Computed values

At the DFT (r2SCAN) level, Ga12Mn5 (Amm2) shows a ΔH_f of -0.07 eV atom⁻¹. According to DFT (r2SCAN), As2O5 (P41212) has a ΔH_f of -1.21 eV atom⁻¹. In experiments on As2O5 (P212121), the formation enthalpy is -921 kJ/mol (298 K). According to DFT (r2SCAN), K4Nb4B7AsO24 (P1) has a ΔH_f of -2.61 eV atom⁻¹. At the DFT (r2SCAN) level, Ba2Sr2Ca2H7Cl4F (Pmm2) shows a ΔH_f of -1.71 eV atom⁻¹.